First-principles data

formula & symmetry & method & result \\
\hline
CuAgSb$_2$Se$_4$ & C2 & r2SCAN+rVV10 & 5p-projected electron count per Sb site in the occupied bands 2.5; 4p-projected electron count per Se site in the occupied bands 4.6; selenium 4p band centre (filled states only, Fermi level at zero) -3.71 eV \\
Ga$_2$Ir$_4$NiFe & P4/mmm & r2SCAN meta-GGA & 3d-projected electron count per Fe site in the occupied bands 6.4; iron 3d band centre (filled states only, Fermi level at zero) -4.30 eV; 3d-projected electron count per Ni site in the occupied bands 8.6; nickel 3d band centre (filled states only, Fermi level at zero) -2.57 eV; 5d-projected electron count per Ir site in the occupied bands 8.1; iridium 5d band centre (filled states only, Fermi level at zero) -3.43 eV \\
LaScP & P4/nmm & r2SCAN meta-GGA & 5d-projected electron count per La site in the occupied bands 2.2; lanthanum 5d band centre (filled states only, Fermi level at zero) -1.98 eV; 4f-projected electron count per La site in the occupied bands 0.1; lanthanum 4f band centre (filled states only, Fermi level at zero) -1.71 eV; 3d-projected electron count per Sc site in the occupied bands 1.9; scandium 3d band centre (filled states only, Fermi level at zero) -1.61 eV \\
Ta2NiRu5B2 & P4/mbm & r2SCAN meta-GGA & 2p-projected electron count per B site in the occupied bands 2.5; boron 2p band centre (filled states only, Fermi level at zero) -4.80 eV \\
Tl3Y(PO4)2 & P-3m1 & r2SCAN meta-GGA & 3p-projected electron count per P site in the occupied bands 1.1; occupied P 3p band center relative to the valence band maximum -4.87 eV; 2p-projected electron count per O site in the occupied bands 5.0; occupied O 2p band center relative to the valence band maximum -2.38 eV \\
ZnRa$_2$P$_2$ & Ibam & r2SCAN+rVV10 & 3d-projected electron count per Zn site in the occupied bands 10; occupied Zn 3d band center relative to the valence band maximum -6.88 eV; 3p-projected electron count per P site in the occupied bands 4.9; occupied P 3p band center relative to the valence band maximum -1.62 eV \\
WIn$_6$MgO$_{12}$ & P$\bar{1}$ & r2SCAN+U & 5s-projected electron count per In site in the occupied bands 0.6; occupied In 5s band center relative to the valence band maximum -6.25 eV; 5p-projected electron count per In site in the occupied bands 0.7; occupied In 5p band center relative to the valence band maximum -4.54 eV; 5d-projected electron count per W site in the occupied bands 3.5; occupied W 5d band center relative to the valence band maximum -3.61 eV \\
Sn$_2$GaMg & P4/mmm & r2SCAN meta-GGA & 4s-projected electron count per Ga site in the occupied bands 1.5; gallium 4s band centre (filled states only, Fermi level at zero) -4.80 eV; 4p-projected electron count per Ga site in the occupied bands 1.6; gallium 4p band centre (filled states only, Fermi level at zero) -4.58 eV; 5s-projected electron count per Sn site in the occupied bands 1.6; tin 5s band centre (filled states only, Fermi level at zero) -6.79 eV \\